Simulation summary

Compound  Space group  observed  Theory  Elastic Debye temperature [K]
ordered Mg0.5Zn0.5O  R-3m  -  rigid-ion Morse (force field)  696.7
ordered Ge0.75Si0.25  Cm  -  GFN1-xTB (tight binding)  338.5
ordered In0.5Ga0.5N  P3m1  -  DFT (LDA)  470.0
HfGeN2  P4/mmm  -  DFT-PBE  423.4
WC-type molybdenum monocarbide  -  MoC (phase not stated): Debye temperature 620 K  DFT-PBE  804.5
GeZrN2  P4/mmm  -  DFT-PBEsol  511.8
TiHfCN  P4/mmm  -  DFT-PBE  659.2
ordered Nb0.5Ta0.5C  P4/mmm  -  DFT-PBE  649.2
α-elemental iron  -  Debye temperature 453 K (calorimetric, fit to whole heat capacity curve)  DFT-r2SCAN  419.0
SiSn  Imm2  -  GFN1-xTB (tight binding)  225.3
ordered Al0.5Ga0.5N  P3m1  -  DFT-PBE  727.0
Pb7S4Se3  R3m  -  PET-OMat-S (machine-learned potential)  195.7
ordered Sn0.25Si0.75C  Pmm2  -  PET-MAD-S 1.6 (machine-learned potential)  844.8
CuAl3  Pm-3m  -  DFT-PBE  416.6
Cd3Mg3S5Se  Pmm2  -  DFT-PBEsol  373.1
ω-titanium  -  Ti (hexagonal, P63/mmc): Debye temperature 426 K (approximate)  DFT-PBEsol  465.6